Simulation summary

compound & symmetry & method & density [g/cm³] & energy above competing phases [meV/atom] & cohesive energy [eV/atom] & states at Fermi level [per eV per atom] \\
\hline
hexagonal Re4FeAlB2 & P-6m2, #187 & DFT (r2SCAN) & 14.24 & 228 & 6.43 & 0.51 \\
tetragonal TiMo3Sn2 & P4/mmm, #123 & DFT (r2SCAN) & 8.87 & 247 & 4.56 & 0.77 \\